First-principles data

At the DFT-r2SCAN level, Ge4 Li1 Ti1 Zr4 (P4/m, No. 83) shows an elastic constant C33 of 211.5 GPa, an elastic constant C44 of 111.1 GPa, a Poisson's ratio (Hill average) of 0.215, a longitudinal speed of sound in a polycrystal of 6.030 km/s, a transverse speed of sound in a polycrystal of 3.634 km/s and an elastic Debye temperature of 453.0 K.
According to DFT-HSE06, SrCaCr2O8 (I-4m2) has an elastic constant C33 of 179.2 GPa, an elastic constant C44 of 29.33 GPa, a Poisson's ratio (Hill average) of 0.330, a longitudinal speed of sound in a polycrystal of 5.411 km/s, a transverse speed of sound in a polycrystal of 2.725 km/s and an elastic Debye temperature of 371.7 K.
According to DFT-r2SCAN, zircon-type LaVO₄ has an elastic constant C33 of 293.2 GPa, an elastic constant C44 of 37.01 GPa, a Poisson's ratio (Hill average) of 0.361, a longitudinal speed of sound in a polycrystal of 5.942 km/s, a transverse speed of sound in a polycrystal of 2.771 km/s and an elastic Debye temperature of 375.1 K.
At the DFT-r2SCAN level, Y4Au2ZnGa (R-3m) shows an elastic constant C33 of 113.6 GPa, an elastic constant C44 of 25.46 GPa, a Poisson's ratio (Hill average) of 0.336, a longitudinal speed of sound in a polycrystal of 3.846 km/s, a transverse speed of sound in a polycrystal of 1.913 km/s and an elastic Debye temperature of 224.4 K.
According to DFT-PBEsol, As2 Cu1 K4 Rb1 (R-3m, No. 166) (cell parameters taken from RbK₄CuSb₂) has an elastic constant C33 of 7.64 GPa, an elastic constant C44 of 2.69 GPa, a Poisson's ratio (Hill average) of 0.274, a longitudinal speed of sound in a polycrystal of 2.206 km/s, a transverse speed of sound in a polycrystal of 1.230 km/s and an elastic Debye temperature of 124.3 K.
At the DFT-PBEsol level, Ag1 Li3 Lu4 Se8 (P-3m1, No. 164) shows an elastic constant C33 of 92.47 GPa, an elastic constant C44 of 21.68 GPa, a Poisson's ratio (Hill average) of 0.262, a longitudinal speed of sound in a polycrystal of 3.601 km/s, a transverse speed of sound in a polycrystal of 2.046 km/s and an elastic Debye temperature of 242.6 K.
According to HSEsol, Ag1 Ni1 Ti4 (P4/mmm, No. 123) has an elastic constant C33 of 179.1 GPa, an elastic constant C44 of 75.80 GPa, a Poisson's ratio (Hill average) of 0.315, a longitudinal speed of sound in a polycrystal of 5.925 km/s, a transverse speed of sound in a polycrystal of 3.079 km/s and an elastic Debye temperature of 413.0 K.
According to DFT-HSE06, Hf4 Mo1 (R-3m, No. 166) (cell parameters taken from Ta₄Mo) has an elastic constant C33 of 407.5 GPa, an elastic constant C44 of 71.13 GPa, a Poisson's ratio (Hill average) of 0.338, a longitudinal speed of sound in a polycrystal of 4.616 km/s, a transverse speed of sound in a polycrystal of 2.281 km/s and an elastic Debye temperature of 293.9 K.
According to SG4, MoIr3Al2 (P4/mmm) has an elastic constant C33 of 394.7 GPa, an elastic constant C44 of 189.1 GPa, a Poisson's ratio (Hill average) of 0.261, a longitudinal speed of sound in a polycrystal of 5.809 km/s, a transverse speed of sound in a polycrystal of 3.305 km/s and an elastic Debye temperature of 456.7 K.
According to DFT-PBEsol, SrBiPO6 (P312) has an elastic constant C33 of 117.8 GPa, an elastic constant C44 of 41.34 GPa, a Poisson's ratio (Hill average) of 0.302, a longitudinal speed of sound in a polycrystal of 5.384 km/s, a transverse speed of sound in a polycrystal of 2.869 km/s and an elastic Debye temperature of 401.6 K.
At the DFT-PBEsol level, Al2 Ba2 O5 (P4/mmm, No. 123) (at p = 20 GPa) shows an elastic constant C33 of 351.7 GPa, an elastic constant C44 of 113.9 GPa, a Poisson's ratio (Hill average) of 0.292, a longitudinal speed of sound in a polycrystal of 7.532 km/s, a transverse speed of sound in a polycrystal of 4.083 km/s and an elastic Debye temperature of 596.9 K.
At the DFT-PBEsol level, Hg2 Mg1 Te4 Zn1 (I-4, No. 82) shows an elastic constant C33 of 55.74 GPa, an elastic constant C44 of 21.09 GPa, a Poisson's ratio (Hill average) of 0.339, a longitudinal speed of sound in a polycrystal of 3.124 km/s, a transverse speed of sound in a polycrystal of 1.543 km/s and an elastic Debye temperature of 161.6 K.
According to DFT-r2SCAN, Ge4 Hf1 Pd6 (P-6m2, No. 187) (cell parameters taken from Ni₆HfGe₄) has an elastic constant C33 of 483.4 GPa, an elastic constant C44 of 127.8 GPa, a Poisson's ratio (Hill average) of 0.399, a longitudinal speed of sound in a polycrystal of 6.426 km/s, a transverse speed of sound in a polycrystal of 2.631 km/s and an elastic Debye temperature of 377.5 K.
According to DFT-PBEsol, Co2WGe2 (I4/mmm) has an elastic constant C33 of 320.3 GPa, an elastic constant C44 of 33.76 GPa and a Poisson's ratio (Hill average) of 0.408.
At the rev-vdW-DF2 level, Hf3 S7 Se1 Sn1 (P3m1, No. 156) shows an elastic constant C33 of 36.72 GPa, an elastic constant C44 of 10.79 GPa and a Poisson's ratio (Hill average) of 0.221.
According to DFT-PBEsol, As1 Sb1 Sc2 (P6₃/mmc, No. 194) has an elastic constant C33 of 135.0 GPa, an elastic constant C44 of 72.01 GPa, a Poisson's ratio (Hill average) of 0.263, a longitudinal speed of sound in a polycrystal of 5.171 km/s, a transverse speed of sound in a polycrystal of 2.933 km/s and an elastic Debye temperature of 345.2 K.